Task: estimate the r²SCAN+U result for NaMoF$_4$ (#14).
Answer: conduction-band effective mass 2.00 m₀

Task: estimate the r²SCAN+rVV10 result for BaSeS2 (C2/c).
Answer: conduction-band effective mass 0.44 m₀

Q: What does r²SCAN+rVV10 give for Cs$_2$Mg$_2$BiSb (#99)?
A: The conduction-band effective mass is 0.32 m₀.

Q: What does r²SCAN+U give for MnNbF$_6$ (#2)?
A: The conduction-band effective mass is 44.00 m₀.

Q: What does r²SCAN+rVV10 give for Cs$_5$AgO$_2$Te (#123)?
A: The conduction-band effective mass is 1.10 m₀.

Task: estimate the r²SCAN+rVV10 result for Ba$_5$PtAs$_2$O (#36).
Answer: conduction-band effective mass 1.10 m₀

Task: estimate the r²SCAN result for TlPuO3(SeO3) (P1).
Answer: conduction-band effective mass 21.00 m₀

Task: estimate the r²SCAN result for Ba$_3$Pb$_2$(BO$_3$)$_3$Cl (#20).
Answer: conduction-band effective mass 2.30 m₀

Q: What does r²SCAN+U give for Rb2CuNiO4 (Fdd2)?
A: The conduction-band effective mass is 2.00 m₀.

Q: What does r²SCAN+rVV10 give for C9H19O4PSi (P21)?
A: The conduction-band effective mass is 6.00 m₀.

Q: What does r²SCAN+rVV10 give for C$_{12}$H$_{10}$N$_4$ (#14)?
A: The conduction-band effective mass is 13.00 m₀.

Q: What does r²SCAN+rVV10 give for Zr$_2$At$_3$Cl$_3$ (#38)?
A: The conduction-band effective mass is 1.90 m₀.